First-principles data

B2 CuZn by PBEsol -> density of states N(E) averaged over approximately EF ± 0.4 eV 0.240 states/eV per atom, largest normal-mode wavenumber at the simulation cell's Brillouin-zone center 236.1 cm-1
PtRuCa2O6 in C2/m, No. 12 by r2SCAN -> density of states N(E) averaged over approximately EF ± 0.4 eV 0.130 states/eV per atom, spin polarization near EF -64.92 %, largest single-site spin moment (m_max) 1.509 μ_B, enthalpy of mixing ΔH_mix from the Cmcm end members CaPtO3 and CaRuO3 -27.12 meV per atom
Au2SiBi2 in P2_1/m, No. 11 by PBEsol+D3 -> density of states N(E) averaged over approximately EF ± 0.4 eV 0.425 states/eV per atom
ZrHf2Sc9 in Immm, No. 71, -1.5% axial strain in the [010] direction by HSE06 -> density of states N(E) averaged over approximately EF ± 0.4 eV 1.235 states/eV per atom, strain energy Es 0.712 meV per atom, uniaxial normal stress (compression negative) -0.621 GPa
Ta4Zr3HfN4 in I4mm, No. 107 by r2SCAN -> density of states N(E) averaged over approximately EF ± 0.4 eV 0.423 states/eV per atom
Zr3SnSTe7 in P3m1, No. 156, -3.6% (0001) biaxial strain by MS-PBEl -> density of states N(E) averaged over approximately EF ± 0.4 eV 0.369 states/eV per atom
AgLuYO2 in I4mm, No. 107 by rVV10 -> density of states N(E) averaged over approximately EF ± 0.4 eV 0.202 states/eV per atom
W4La2SiGe3C2 in I4mm, No. 107, [110] axis strained by +1.6%, remaining dimensions unchanged by HSE06 -> density of states N(E) averaged over approximately EF ± 0.4 eV 0.301 states/eV per atom, strain energy Es 5.591 meV per atom, uniaxial normal stress (compression negative) 6.534 GPa